DFT results

Calculations on TlCu2InCl6 (R-3) with DFT-PBEsol yield a lowest Γ-point phonon frequency excluding acoustic modes (imaginary reported as negative) of 33.24 cm^-1. With DFT-HSE06, we obtain for Cu2HgSnSe2Te2 (Fmm2, #42) an enthalpy of formation of -0.32 eV/atom. Calculations on Ta2Pb (I4/mmm, #139) with DFT (LDA) yield an average volume per atom of 19.2 Å³ per atom. Calculations on InGaAl3N5 (Imm2, #44) with DFT-PBEsol yield a polycrystalline shear modulus in the Voigt-Reuss-Hill approximation of 95.80 GPa, a Hill Young's modulus EH of 244.8 GPa, a Poisson's ratio (Voigt–Reuss–Hill average) of 0.278, an empirically estimated Vickers hardness of 14.46 GPa and a polycrystalline longitudinal sound velocity of 8.032 km s⁻¹. Calculations on K2ScH5 (P4/mmm, #123) with DFT-r2SCAN yield a lowest Γ-point phonon frequency excluding acoustic modes (imaginary reported as negative) of 66.36 cm^-1, a ⟨ε∞⟩ of 2.646, a long-wavelength refractive index n∞ averaged over polarisation directions of 1.627 and a birefringence n∥ − n⊥ relative to the optic axis of 0.106. Calculations on ScAgAl (P-6m2, #187) with DFT-r2SCAN yield an enthalpy of formation of -0.40 eV/atom. With r2SCAN+SOC, we obtain for TiMo2GaC2 (P63/mmc, #194) an enthalpy of formation of -0.53 eV/atom. Calculations on Sr2Zn3Ge (R-3m, #166) with DFT-HSE06 (remark: doubtful: it includes the strain energy of another functional's geometry) yield an enthalpy of formation of -0.22 eV/atom. Calculations on Zn2CuAl (Cmmm, #65) with PET-OMat-S (machine-learned potential) yield a polycrystalline shear modulus in the Voigt-Reuss-Hill approximation of 21.20 GPa, a Hill Young's modulus EH of 58.74 GPa, a Poisson's ratio (Voigt–Reuss–Hill average) of 0.385, a polycrystalline longitudinal sound velocity of 4.213 km s⁻¹, a polycrystalline transverse sound velocity of 1.821 km s⁻¹ and a θD from the mean sound velocity of 251.9 K. Calculations on Cd2ZnSe2Te (I-4m2, #119) with DFT (LDA) yield a hole effective mass (harmonic mean over directions) of 0.128 m₀, a polycrystalline shear modulus in the Voigt-Reuss-Hill approximation of 18.94 GPa, a Hill Young's modulus EH of 51.20 GPa, an elastic modulus C11 of 89.22 GPa and an elastic modulus C12 of 33.84 GPa. With r2SCAN+D3(BJ), we obtain for boron monoselenide (P-3m1, #164) a density of 4.596 g cm⁻³, an average distance from each atom to its closest neighbor of 1.885 Å, an a of 3.253 Å, a c-axis lattice parameter of 7.080 Å and a ⟨dNN⟩ (Se site, 3-fold coordination) of 2.091 Å. With TM, we obtain for Y10ZnIn (I4/mmm, #139) a density of states N(E) averaged over approximately EF ± 0.4 eV of 1.431 states/eV per atom. Calculations on Rb2LiBi (Cmcm, #63) with DFT-PBEsol yield a θD from the mean sound velocity of 124.5 K. Calculations on HgInAlTe4 (I-4, #82) with HISS+SOC yield a bulk modulus B0 of 30 GPa. Calculations on Mo2RhPt (Pmmm, #47) with GAM yield an enthalpy of formation of -0.14 eV/atom. Calculations on NbCo2Ga (I4/mmm) with HSE03 yield a density of states N(E) averaged over approximately EF ± 0.4 eV of 0.319 states/eV per atom, a spin polarization around the Fermi energy of -16.27 % and a largest local magnetic moment (spin contribution) of 1.431 Bohr magnetons.